Computed values

Task: estimate the BEEF-vdW result for In substituting for Au in YAuBi2 [C2/m] (1 in 8).
Answer: DOS near EF (about ±0.4 eV) 0.439 states/eV per atom